Simulation summary

Crystal & Case & Method & Shortest S(adsorbate)-As(surface) bond length [Å] \\
\hline
EtSH adsorbed on GaAs(100)-(2×2), ending in As-S pairs & molecular adsorbate, areal density 0.78 nm⁻² & r²SCAN+rVV10 & 2.78 \\